[PBEsol on HSE06 geometries] monoclinic zirconium(IV) oxide [No. 14], complex formed by Nb substituting for Zr and Sc substituting for Zr (NbZr–ScZr), charge -1, spin 1/2, about C1 symmetry, nucleus: Zr with 7 O at 2.06 to 2.27 Å, 3.32 Å from the atom with the most spin (remark: not checked against measurements): quadrupole coupling eQVzz/h of ⁹¹Zr = -21.8 MHz
[PBEsol on HSE06 geometries] hafnium zirconate [No. 7], complex formed by Y substituting for Zr and an O vacancy (YZr–VO), polar orthorhombic phase, Hf and Zr in alternate (001) planes, charge +2, spin 1/2, on the O site with 1 Hf and 2 Zr at a mean 2.11 Å, about C1 symmetry, nucleus: Zr with 7 O at 2.02 to 2.27 Å, 3.07 Å from the atom with the most spin: quadrupole coupling eQVzz/h of ⁹¹Zr = -20.7 MHz, net spin on the atom (in its Voronoi cell) = -0.005 electrons